KLaHf2O6 (Amm2), at 8 GPa, started as Cm
functional: DFT (r2SCAN)
remark: doubtful: it includes the strain energy of another functional's geometry
enthalpy relative to the Amm2 phase: 0.010 meV atom⁻¹